formula, space group, case, method, remark, initial-state La 3d binding-energy shift from the perfect crystal (one atom 0.8 Å from the defect's centre) [eV], initial-state La 3d binding-energy shift from the perfect crystal (mean over 2 atoms 3.1 Å from the defect's centre) [eV], initial-state La 3d binding-energy shift from the perfect crystal (one atom 3.4 Å from the defect's centre) [eV], "initial-state La 3d binding-energy shift from the perfect crystal (one atom 3.9 Å from the defect's centre, the lower in value of 2 sorts there) [eV]", "initial-state La 3d binding-energy shift from the perfect crystal (one atom 3.9 Å from the defect's centre, the higher in value of 2 sorts there) [eV]", initial-state La 3d binding-energy shift from the perfect crystal (one atom 4.1 Å from the defect's centre) [eV]
hexagonal La2O3, P-3m1, "interstitial O next to interstitial O, charge -2, on the O site with 6 La at 2.73 Å", DFT (r2SCAN), "such values missed their lab check, which had only other elements", -0.26, -0.08, -0.44, -0.09, -0.03, -0.24